Simulation summary

crystal; symmetry; case; theory; ΔEf [eV per atom]
BaHfCCl; #160; -; DFT (PBE); -0.8
GeSi₅P₇N; #6; -; PET-OMat-S (machine-learned potential); -0.2
rhombohedral SbI3; R-3; sheet, 1 layer; SevenNet-0+D3(BJ) (machine-learned potential); -0.6
AgCuPdSn; #31; -; PET-MAD-S 1.6 (machine-learned potential); -0.1
ordered W₀.₅Mo₀.₅; #65; -; SevenNet-l3i5 (machine-learned potential); 0.0
TaNbW2SeS7; Pm; -; r2SCAN+D3(BJ); -1.1
PdPtGe2; Pmn21; -; PET-OMAD-S (machine-learned potential); -0.5
RhIrO₄; #65; -; DFT (PBE); -0.8